Calculated properties

With LAK ΔSCF on r2SCAN geometries, we obtain for an added Si atom (bonded to 4 O at 1.61 to 1.69 Å; 3.6 Å into the monoclinic HfO2(010) from the electrode's outer plane) at Si on Hf's site (3.6 Å into the monoclinic HfO2(010) from the electrode's outer plane) in a stack of metal-insulator-metal stack of monoclinic (010) HfO2 with (001) TiN electrodes and an additional oxygen dose of 3.7 × 10¹⁴ atoms/cm² (remark: atoms' shifts narrowly missed their lab check; one small model of the interface; includes a wider rearrangement of the stack; the oxide's binding energies are probably too high) a Si 2p BE (vs. E_F, calibrated to one measured line) of 103.19 eV.